Computed values

According to r2SCAN+D3(BJ), Sb4S4I3Cl in Cm (on the lattice of Sb4Se4I3Cl) has a nearest-neighbor distance averaged over all atoms of 2.756 Å and a mean distance between the sulfur site and the 3 closest atoms of 2.696 Å.